{"compound": "amorphous SiO₂ with 4.1 OH/nm²", "system": "band of the O-H stretch of hydrogen-bonded OH bonded to Si (the higher in wavenumber of 2 such; one mode per cell) at the reacting site after the step O-H* + O-Hf(OH)3* → (O)2Hf(OH)2* + H2O (earlier: HfCl4 binds at O-H and loses Cl as HCl, then H2O replaces the grafted group's Cl with OH, releasing HCl (three times)), cell area 1.5 nm²", "method": "DFT (PBEsol)", "remark": "such values missed their lab check in r2SCAN+rVV10; one small patch, and a learned potential made the glass; the product may have lower forms", "harmonic frequency [cm^-1]": 3190}